Pd3SiSr (C2/m) by DFT-PBEsol → density of states within about 0.4 eV of the Fermi level 0.387 states/eV per atom
face-centered cubic metallic rhodium, point defect Ru_Rh, 1 in every 27 substituted by HISS → density of states within about 0.4 eV of the Fermi level 0.806 states/eV per atom
alpha-niobium subcarbide (Pnma), point defect W_Nb (site 2 of 2), 1 in every 16 substituted by DFT-r2SCAN → density of states within about 0.4 eV of the Fermi level 0.334 states/eV per atom
In3Ni5RhSn3 (Pmm2), neutral point defect V_Sn (next to 3 In, 4 Ni and 2 Rh), supercell size: 24 atoms by DFT-HSE06 → density of states within about 0.4 eV of the Fermi level 0.381 states/eV per atom